Calculated properties

[rev-vdW-DF2] GeI3 (space group R-3): volume = 42.4 Å^3/atom
[HSEsol] Mg3Ga2O6 (space group R3m): volume = 10.8 Å^3/atom
[r²SCAN+rVV10] Pt3S2Se2Te2 (space group P3m1): volume = 21.6 Å^3/atom
[PET-OMAD-S (machine-learned potential)] Ta3W13 (space group Amm2): volume = 16.0 Å^3/atom
[PET-MAD-S 1.6+D3(BJ) (machine-learned potential)] AtBr2I (space group Cmc21) (remark: doubtful: it relaxed to a cell whose proportions differ from the given one's by over 8%): volume = 41.5 Å^3/atom
[DFT-PBEsol] Cu2MnNi5 (space group I4/mmm), under 12 GPa pressure: volume = 10.2 Å^3/atom
[MACE-MPA-0 (machine-learned potential)] FeGeNi6 (space group P4/mmm), uniaxially strained by +1.6% along [001]: volume = 11.4 Å^3/atom
[Stillinger-Weber (force field)] CdSe3TeZn3 (space group Ima2): volume = 25.4 Å^3/atom
[DFT-PBEsol] Ba2CaF6 (space group I4/mmm): volume = 16.7 Å^3/atom
[DFT-PBEsol] Ag4CuCl5 (space group R3m), +0.8% biaxial strain in the (0001) plane: volume = 23.6 Å^3/atom
[PET-MAD-S 1.6+D3(BJ) (machine-learned potential)] In7GaTe3Se5 (space group P3m1), at 3 GPa: volume = 28.4 Å^3/atom
[DFT (r2SCAN)] Ca2CrO4 (space group I4/mmm): volume = 11.7 Å^3/atom